Computed values

elementary step cyclo[C(CH₃)(SiI₂)CHCHCHCH]* → cyclo[C(CH₃)(SiI)CHCHCHCH]* + I* on Si-terminated HfSi (210), axes b < c < a
functional: harmonic transition-state theory on rev-vdW-DF2
remark: this method missed its lab check on barriers
log10 k_fwd (s⁻¹) at 200 °C: 11.9
log10 k_fwd (s⁻¹) at 300 °C: 12.2
log10 k_fwd (s⁻¹) at 400 °C: 12.4
common logarithm of the rate constant of the back reaction in s⁻¹ per site, at 300 °C and unit coverages: 10.0

molybdenum interstitial in hydrogenated SiCN glass, 21 at.% hydrogen, charge state q = 0, lowest-energy site per supercell, averaged over supercells
functional: r2SCAN+rVV10 on r2SCAN geometries
remark: not checked against measurements; the glass is a bond-switching model; the guest binds to a flaw of the glass in some cells; the glass settled further in some cells
E_sol vs. bulk Mo: 0.25 eV
incorporation energy relative to an isolated Mo atom: -5.74 eV

3-atom Mg cluster on Si(100)-(2×1):H with one H on each dimer atom, most stable of the structures adsorbed flat
functional: r2SCAN+rVV10
shortest intracluster Mg–Mg distance: 3.06 angstrom
nearest-neighbor distance to a surface H atom: 2.70 angstrom
Σq_Bader over the cluster atoms: 2.00 e
total Hirshfeld spin moment of the cluster: 0.0 μ_B
cluster–support adhesion energy, E_adh (gas-phase cluster fixed in the adsorbed geometry as reference, positive for binding): 1.40 eV

Re substituting for Mo at the Σ5 (310)[001] symmetric tilt grain boundary in bcc Mo, one rhenium atom for every 0.31 nm² of grain boundary, elongated normal to it at 0 K with transverse dimensions constrained, 52-site bicrystal of least width 5.2 Å, boundaries separated by 13 Å, strain based on the clean bicrystal's length, positive values tensile
functional: RPBE
remark: not fully relaxed
normal stress σn (ε = 18%): 16.1 GPa

the gas-phase protolysis RhCl3 + HN(CH3)2 → Rh(N(CH3)2)Cl2 + HCl
functional: transition-state theory with Eckart tunneling on ωB97M-V//ωB97X-D3(BJ)
remark: this method missed its lab check on rates; a ground state's spin is unsure; needs a change of spin, so may be far slower; overstated, as the saddle lies below the reactants; the pair may be trapped as a complex
log10 of the high-pressure rate constant k∞ (cm³ molecule⁻¹ s⁻¹) on the singlet potential energy surface at T = 100 °C: -9.5
log10 of the high-pressure rate constant k∞ (cm³ molecule⁻¹ s⁻¹) on the singlet potential energy surface at T = 200 °C: -9.7
log10 of the high-pressure rate constant k∞ (cm³ molecule⁻¹ s⁻¹) on the singlet potential energy surface at T = 300 °C: -10.3
log10 of the high-pressure rate constant k∞ (cm³ molecule⁻¹ s⁻¹) on the singlet potential energy surface at T = 400 °C: -10.8

interstitial Cl hopping along the (112̄2) twin boundary in WC-type TaN
functional: r2SCAN
remark: not checked against measurements; the defect's lowest form includes an antisite, and might come apart; some host atoms leave their sites in the lowest form
lowest-direction migration energy relative to bulk: -3.73 eV
migration barrier in the easiest direction minus the bulk's, plus the segregation energy: -12.95 eV

bare (001) face of tetragonal-phase SrTiO₃, terminated by a TiO₂ plane, etch step CCl4(g) → CCl3 (on 2 Ti) + Cl (on 1 Ti), where the CCl3 is held only through its Cl, with no bond from its C to the surface (CCl4 breaking its C-Cl bond), surface unit cell of 1.21 nm²
functional: HSE06-D3(BJ)//r2SCAN+rVV10
remark: not checked against measurements
E_ads before reaction (negative = bound): -0.82 eV
E_product − E_reactants for the same dissociation (reactants separated, product the lowest in energy found and possibly bonded otherwise than written): -2.99 eV

bare WC(0001), ending in W, ordered monolayer of the phosphonic acid C6H7O3P (R-PO(OH)2 → RPO3H* + ½ H2, R = phenyl), 2-molecule cell, 4.55 molecules/nm²
functional: r2SCAN+rVV10 on rev-vdW-DF2 geometries
remark: this kind of calculation missed its lab check; such changes were mostly too negative
work function shift ΔΦ on coating: -3.11 eV